Computed values

At the HSE06 hybrid DFT level, As on B's site in free-standing monolayer h-BN (remark: depends on the cell's size; a lower bound, as the guest's own compounds aren't counted; not checked against measurements) shows a B-rich formation energy for charge state q = 0, with arsenic supplied from solid As of 4.04 eV and a N-rich formation energy for charge state q = 0, with arsenic supplied from solid As of 1.37 eV.
According to rev-vdW-DF2, B-for-In substitution in a freestanding monolayer of InSe (remark: a lower bound, as the guest's own compounds aren't counted; not checked against measurements) has a formation energy E_f of the neutral defect in the In-rich limit, relative to alpha-B of 1.70 eV and a formation energy E_f of the neutral defect in the Se-rich limit, relative to alpha-B of 0.81 eV.